Simulation summary

Crystal; Symmetry; Functional; Lattice thermal conductivity in its best direction at 300 K by the Boltzmann equation in r2SCAN [W/(m K)]
CdIn2SiAs4; I-42m; r2SCAN+rVV10; 8.98